Calculated properties

| crystal | space group | case | method | remark | result |
|---|---|---|---|---|---|
| an isolated pair of neutral Ne and Mg atoms | - | lowest electronic state found, head-on collision, by centre-of-mass energy | scalar-relativistic MP2 | not checked against measurements | r_min(E = 1 eV) 1.916 angstrom; r_min(E = 3 eV) 1.532 angstrom; r_min(E = 10 eV) 1.243 angstrom; r_min(E = 30 eV) 1.018 angstrom; r_min(E = 100 eV) 0.779 angstrom; r_min(E = 300 eV) 0.515 angstrom |
| amorphous gallium zinc oxide (Ga:Zn = 2:1 in atomic ratio) with interstitial oxygen | - | at a site where it rests at charge 0 as a peroxide ion, with O bonded to Zn at 1.94 Å, Ga at 2.20 Å, and O bonded to Ga at 1.90 Å, Zn at 2.00 Å | HISS | a learned potential made the glass; not checked against measurements, and a related check on crystals missed; one site in one model | (0/2-) transition level below the conduction band 1.61 eV; (0/2-) transition level above the valence band 2.62 eV |
| zinc-blende InP | F-43m | interstitial H, net spin 1 μB at charge 0 and 0 μB at charge -1, in a metastable form at charge 0 | r2SCAN meta-GGA | one charge is never the lowest (negative U); such energies were too low in their lab check | vertical PL energy, conduction band electron captured by the defect at q = 0 0.08 eV; vertical excitation energy from the VBM to the defect level, initial charge state 0 0.95 eV |
| AlCl3/Mo(110) | - | - | detailed balance with unit sticking on RPBE//rev-vdW-DF2 | the same calculation in rev-vdW-DF2 missed its lab check on binding energies; some starts fell apart, so it may be short-lived | log10 of the desorption rate constant in s⁻¹ at 200 °C 3.1; log10 of the desorption rate constant in s⁻¹ at 300 °C 5.3; log10 of the desorption rate constant in s⁻¹ at 400 °C 6.9 |
| gaseous antimony tribromide (SbBr3) | - | Sb atom (bonded to 3 Br), isolated molecule | PBEsol ΔSCF on r2SCAN+rVV10 geometries | its lab check passed, but lacked some of these elements | shift in Sb 3d5/2 core ionisation energy relative to antimony attached to 3 H in SbH3 gas 1.60 eV |
| splitting of chemisorbed SiHI2 into adsorbed SiI2 and a hydrogen adatom on Si-terminated C54-type TiSi2(111) | - | - | rev-vdW-DF2 | not checked against measurements | reaction energy for separately adsorbed reactants and products -0.09 eV |
| P63mc 4H-SiC with 6.25% Bi occupancy of the Si sublattice (3.0×10²¹ cm⁻³) | - | periodic array of neutral dopants, site beside 4 C (quasi-cubic), at the undoped r2SCAN lattice, site symmetry 3m, no spin-orbit coupling | LAK on r2SCAN geometries | not checked against measurements; another form is close in energy, and other methods may prefer it; its carriers are neither clearly free nor bound | mean energy of the Bi s level in the conduction band (above the valence band edge) 3.25 eV; bottom of the Bi s level in the conduction band (above the valence band edge) 2.01 eV; top of the Bi s level in the conduction band (above the valence band edge) 3.71 eV; filling of the Bi s level in the conduction band 37 %; share on Bi of the Bi s level in the conduction band 34 % |
| gaseous nBu | - | name: butyl radical | CCSD(T)//ωB97X-D3(BJ) | not checked against measurements; the ion is at best metastable | vertical photodetachment energy of the anion 0.43 eV |
| ferroelectric orthorhombic HfO2 | - | W incorporated on the Hf sublattice (W_Hf), in its lowest form at each charge | HSE06 hybrid DFT | not checked against measurements | relaxation volume (charge state +2, electron reservoir at the VBM) -3.8 Å³; relaxation volume in charge state +2 with the Fermi level at the conduction band minimum -0.9 Å³; ∂E^f/∂ε_biax, (001) plane, tensile ε > 0, q = +2, EF = VBM 52 meV/%; first derivative of the defect formation energy with respect to tensile strain, [100] uniaxial stress, q = +2, Fermi level pinned at the top of the valence band -45 meV/% |
| gas-phase dissociation B(OEt) → B + OEt | - | - | B2GP-PLYP-D3(BJ)//ωB97X-D3(BJ) | not checked against measurements; a structure keeps a stray imaginary mode | 0 K bond dissociation energy 6.21 eV |
| *SiF4 → *SiF3 + *F on t-WSi2(112) (tetragonal phase, Si-terminated) | - | - | harmonic transition-state theory on optB88-vdW//rev-vdW-DF2 | the same calculation in rev-vdW-DF2 missed its lab check on barriers; DFT didn't follow the whole path | log10 of the forward rate constant in s⁻¹ at 200 °C 2.1; log10 of the forward rate constant in s⁻¹ at 300 °C 3.7; log10 of the forward rate constant in s⁻¹ at 400 °C 4.8; log₁₀(k_−1/s⁻¹), reverse step, per site with θ = 1 for each reacting adsorbate, T = 300 °C -5.1; log10 of the fraction of gas-phase collisions with the surface that lead to reaction at 300 °C -8.9 |
| AlOF in the amorphous phase | - | reaction Al* + 3 F* + 2 HCOOH(g) → Al vacancy + AlF(HCOO)2(g) + 2 HF(g) at a top Al atom (originally bonded to 4 F and 2 O), in a rebuilt form of the surface, 1.39 nm² cell | rev-vdW-DF2//r2SCAN+rVV10 | r2SCAN+rVV10 missed its lab check on which materials etch; one site of one small amorphous model | overall reaction energy, normalised to the number of atoms removed 4.59 eV |
| V_O + N near the interface of a-Al2O3 on a-InGaZn4O7 | - | 5.2 Å into the amorphous Al2O3 from interface 1 | HSE06 hybrid DFT | one site in one model | net spin polarization N↑ − N↓ in charge state +1 0.00 Bohr magnetons; N–O bond length, the shortest bond of the N atom, in charge state +1 1.54 angstrom; partial charge of the nitrogen atom from intrinsic atomic orbitals, charge state +1 -0.67 e |
| AlMe2Cl adsorbed on β-Si3N4(0001) with 6.0 F and 6.0 NH per nm² | - | coverage 0.67 per nm², intact | ωB97M-V//r2SCAN+rVV10 | not checked against measurements; counts from the monomer, though the vapour can be largely dimers | adsorption energy (negative if bound) -0.92 eV |
| hydrogen segregated at the Mo(110)∥TiN(001) coincidence interface | - | one solute atom per 0.84 nm², matched at 12:10 surface cells, rotated by 26.2°, TiN strained by -1.9% and -4.1% | DFT (PBEsol) | the same calculation in r2SCAN missed its lab check; an idealized interface, with no sites tried inside the TiN; the fracture surfaces are metastable | change in Griffith work of interfacial separation per solute atom (Rice-Wang, negative if embrittling), solute on the molybdenum fracture surface -0.51 eV |
| surface reaction COH(ads) → OH(ads) + C(ads) on oxygen-covered Ru(0001) (9.8 O atoms/nm²) | - | 1.02 nm² cell | rev-vdW-DF2 | the barrier may be too high, as the path starts above the reactants' lowest state | dTS(C-O), breaking bond 2.42 angstrom; absolute value of the transition-state imaginary frequency, frozen slab 144 cm-1; net Bader charge on the adsorbate in the activated complex -0.79 e; ZPE difference between transition state and initial state -0.08 eV |
| vacant O site near the boundary between non-crystalline HfO2 and non-crystalline Al2O3 | - | 1.0 Å into the amorphous Al2O3 from interface 2, at a site bonded to 2 Al + 1 Hf | TASK | one site in one model; not converged with the cell's size; a lower structure may be missing; the same calculation in HSE06 missed its lab check | +2/0 CTL referenced to the VBM of amorphous HfO2 3.36 eV |
| adlayer of IrCp on Ir(111) | - | 1.61 nm² cell | rev-vdW-DF2 | not checked against measurements; a forced packing, past saturation | average formation energy per adsorbate at a coverage of 5.6 nm⁻², relative to bulk Ir and gas-phase CH4 and H2 6.21 eV |
| gaseous Hf(OMe)4(NCMe) | - | name: (acetonitrile)tetramethoxohafnium | ωB97M-V//ωB97X-D3(BJ) | - | O 2p character of the vertically ionized orbital 79 %; H 1s character of the vertically ionized orbital 14 %; C 2p character of the vertically ionized orbital 5 %; RMS radius of the orbital vacated by vertical ionization 2.2 angstrom |
| Y-doped polar orthorhombic ZrO2 (Pca2₁) with Y on 6.25% of cation sites and charge-compensating vacancies on 1.56% of O sites | - | (111) film at 0% biaxial strain, one quasi-random Zr30Y2O63 cell, lowest unconstrained path found for polarization reversal in 32 formula units | r2SCAN meta-GGA | not checked against measurements | ferroelectric switching energy barrier 28.6 meV per formula unit |
| the gas-phase dissociation Ni(NMe2)2⁻ → Ni(NMe2)⁻ + NMe2 | - | - | ωB97M-V//ωB97X-D3(BJ) | not checked against measurements; a ground state's spin is unsure | reaction energy for dissociation at 0 K 3.40 eV |
| gas-phase dissociative electron attachment e⁻ + CuCp(PF3) → Cu(PF3) + Cp⁻ | - | - | r2SCAN-D4//ωB97X-D3(BJ) | not checked against measurements | Eth (thermochemical, 0 K) 2.24 eV |
| Ti(NMe2)4 adsorbed on bare Si(100), with buckled dimers (p(2×2)) | - | coverage 0.85 per nm², intact | HSE06-D3//r2SCAN+rVV10 | the same calculation in r2SCAN+rVV10 missed its lab check; partly dissociated, with a bond stretched by over 18% | adsorption energy (negative if bound) -3.65 eV |
| RuAl | Pm-3m | randomly placed Al atoms on Ru sites, 11.8 per 100 lattice sites, or 24% of the Ru sites, atoms at rest, averaged over directions | PBEsol + Kubo-Greenwood | not checked against measurements | residual (zero-temperature) resistivity 124 μΩ cm; ρ_res/c (c = defect concentration) 11 μΩ cm per % of sites |